{"compound": "Ge(110) surface with each topmost Ge atom bonded to one H atom", "system": "etch step (*Ge)(*GeH)2GeH + HF(g) + H2O(g) → (*Ge)(*GeH)GeHF + *GeH2 + H2O(g) (HF breaking the Ge-Ge chain bond, with H2O as the proton's relay), simulation box with 1.36 nm² in-plane area", "method": "r2SCAN+rVV10", "change in the cell's outward dipole (at the transition state, from the surface before the step) [e Å]": 0.15, "Hirshfeld charge of the reacting F atom (at the transition state) [e]": -0.19, "Hirshfeld charge of the reacting O atom (at the transition state) [e]": -0.12, "change in the cell's outward dipole (after the step, with any gaseous product gone, from the surface before the step) [e Å]": -0.13}
{"compound": "Si(100)-(2×1), with one Cl on each dimer atom", "system": "etch step (*Si)2(*SiCl)SiCl + MeOH(g) → (*Si)2(*SiCl)Si(OCH3) + HCl(g) (MeOH replacing Cl), 1.18 nm² cell", "method": "r2SCAN+rVV10", "change in the cell's outward dipole (at the transition state, from the surface before the step) [e Å]": 0.45, "Hirshfeld charge of the reacting Si atom (at the transition state) [e]": 0.14, "Hirshfeld charge of the reacting Cl atom (at the transition state) [e]": -0.18, "Hirshfeld charge of the reacting O atom (at the transition state) [e]": -0.09, "Hirshfeld charge of the reacting H atom (at the transition state) [e]": 0.13, "change in the cell's outward dipole (after the step, with any gaseous product gone, from the surface before the step) [e Å]": 0.20}
{"compound": "β-phase Si3N4 (0001) surface functionalized with NH2 at 6.0 groups/nm² and NH at 6.0 groups/nm²", "system": "etch step (*N)2(*NH)Ti(NH2) + HF(g) + H2O(g) → (*N)2(*NH)TiF + H2O(g) + NH3(g) (HF replacing NH2, with H2O as the proton's relay; Ti in place of the reacting Si atom), simulation box with 1.50 nm² in-plane area", "method": "r2SCAN+rVV10", "change in the cell's outward dipole (after the step, with any gaseous product gone, from the surface before the step) [e Å]": -0.20}
{"compound": "a-SiO2 with 4.1 F atoms/nm²", "system": "etch step (*O)2SiF2 + CF2(g) → (*O)SiF2-CF2-*O (CF2 inserting into the Si-O back bond), site with one Si initially coordinated to two F (1.56, 1.58 Å) and two O (1.60, 1.61 Å), cleavage of its 1.61 Å bond, 1.45 nm² surface cell", "method": "r2SCAN+rVV10", "remark": "one patch of a glass that a learned potential made; one site of one small amorphous model; the surface is metastable, as it has a lower form", "change in the cell's outward dipole (at the transition state, from the surface before the step) [e Å]": 0.06, "change in the cell's outward dipole (with the products adsorbed, from the surface before the step) [e Å]": -0.09}